At the RPBE//rev-vdW-DF2 level, the CH3CH(O)CH2NCH2* → CH3CH(O)CH2NCH* + H* step on the Ni-terminated δ-Ni2Si(100) slab (axes b < a < c) (remark: not checked against measurements) shows a ΔE_rxn (species adsorbed separately) of 0.27 eV.

According to DD-PBE0, V_O containing one H in amorphous In_1Ga_1Zn_2O_x (Fermi level at the conduction band minimum, against ½O2 and ½H2) (remark: a learned potential made the glass; not checked against measurements) has a formation energy standard deviation among defect sites, charge +1 of 0.37 eV.

According to RPBE//rev-vdW-DF2, surface decomposition of Al(C2H5)F2* to Al(C2H5)F* + F* on the Al termination of RuAl(100) (remark: this method puts whole depositions too far uphill) has a ΔE_rxn (species adsorbed separately) of 0.66 eV.

At the PBE0-D3(BJ) on r²SCAN+rVV10 geometries level, the reaction Ta-O + HF → Ta-F + H-O of one molecule with one Ta-O bond in a-Ta2O5 (at one 2.06 Å bond picked for a low transition state, with the attacked Ta bonded to 5 O, and the leaving O to 2 Ta at an angle of 139° to the bond) (remark: barely checked against measurements; a learned potential made the glass; other bonds change too; probably about 0.2 eV too low, to judge by coupled cluster on molecules; the search is unsure in glasses with a metal; includes the molecule's move from another atom, where it may react more easily; next to no barrier is left with zero-point energy; the attacked bond doesn't fully break) shows an activation energy Ea from the lowest-energy pre-reaction state at the bond of 0.04 eV.

According to rev-vdW-DF2//r²SCAN+rVV10, the reaction H2O(g) → OH* + H* (dissociative adsorption) at neighbouring atoms of two dimers in one row (bare Ge and bare Ge) on 2×1-reconstructed clean Ge(001) (2.56 nm² cell) (remark: r2SCAN+rVV10 missed its lab check on barriers) has an activation energy from the adsorbed state of 0.77 eV, an ETS − E(separated reactants) of 0.29 eV and a reverse barrier of 1.01 eV.

At the r²SCAN-D4//ωB97X-D3(BJ) level, the gas-phase addition MoOF4 + SiH2Cl2 → Mo(SiH2ClO)ClF4 (remark: not checked against measurements) shows a heat of reaction ΔH at 298 K of 7.3 kJ/mol.

According to LAK on r²SCAN geometries, an O atom (bonded to 1 Ga and 2 Zn at 1.82 to 1.96 Å) in underdense amorphous InGaZnO4 of density 5.24 g/cm³ (defect-free, quenched sample 7) (remark: such values missed their lab check; a learned potential made the glass) has a ¹⁷O quadrupole coupling constant (C_Q) of 3.36 MHz.

At the r²SCAN+rVV10 level, the reaction N-H* + SiH2Cl2 → N-SiHCl2* + H2 (first ligand exchange) on β-Si3N4(0001) with 6.0 NH2 and 6.0 NH per nm² (1.50 nm² cell) (remark: other bonds change too) shows a new Si-N bond length in the product of 1.67 Å and a new H-N bond length in the product of 1.03 Å.

According to CCSD(T)//ωB97X-D3(BJ), the vapor-phase elimination of atomic I from GeBr2I to give GeBr2 (remark: not checked against measurements) has a bond strength (BDE, 0 K) of 0.81 eV.

According to r²SCAN molecular dynamics, one impact of a neutral 8 eV He atom on clean W(100) surface (incident along the normal, on a line that passes 1.19 Å from W at the top and 1.11 Å from W 1.5 Å below the top, slab at 0 K, depths below the host's highest atom, negative above it) (remark: one trajectory, not a mean) has a shortest projectile–atom distance in the 24 fs snapshot of 1.68 Å, a shortest projectile–atom distance in the 33.9 fs snapshot of 1.72 Å, a shortest projectile–atom distance in the 46.2 fs snapshot of 2.22 Å, a shortest projectile–atom distance in the 56.7 fs snapshot of 3.09 Å and a shortest projectile–atom distance in the 63.5 fs snapshot of 3.94 Å.

At the RPBE//rev-vdW-DF2 level, the elementary step CH3OH* + * → CH3* + OH* on Si-terminated CoSi2(111) (remark: not checked against measurements) shows a ΔE_rxn (species adsorbed separately) of -1.14 eV.

According to ωB97M-V//ωB97X-D3(BJ), the gas-phase dissociative electron attachment e⁻ + Sn(NMe2)2 → Sn(NMe2) + NMe2⁻ (remark: not checked against measurements) has a 0 K thermochemical threshold energy of 2.05 eV.